{"compound": "Cu3Ag", "space_group": "C2/m, no. 12", "method": "r²SCAN", "ΔHf [eV/atom]": 0.10}
{"compound": "Y2ScNi2", "space_group": "C2/m, no. 12", "method": "r²SCAN", "ΔHf [eV/atom]": -0.32}
{"compound": "RaDyAgTe3", "space_group": "Cmcm, no. 63", "method": "r2SCAN+rVV10", "ΔE(VB1–VB2) [eV]": 0.01}
{"compound": "Fe3In2S2", "space_group": "R-3m, no. 166", "method": "r²SCAN", "ΔHf [eV/atom]": -0.26}
{"compound": "Cu2PaF8", "space_group": "Fmm2, no. 42", "method": "r2SCAN+U", "E_VBM − E_VBM(opposite spin) [eV]": 1.32, "opposite-spin CBM relative to the overall CBM [eV]": 0.78}
{"compound": "Li4Fe2SiO7", "space_group": "P-1, no. 2", "method": "r2SCAN+U", "ΔHf [eV/atom]": -2.25}
{"compound": "KMoO3(IO3)", "space_group": "P2_1/c, no. 14", "method": "r²SCAN", "mh at 18° to [001] [m0]": 4.3, "mh* (∥ b) [m0]": 9.8, "hole effective mass at 18° from the normal to the bc plane [m0]": 10}
{"compound": "Na2CaNbF8", "space_group": "I-4m2, no. 119", "method": "r²SCAN", "me* in the ab plane [m0]": 13, "effective mass of electrons along the crystallographic c axis [m0]": 48}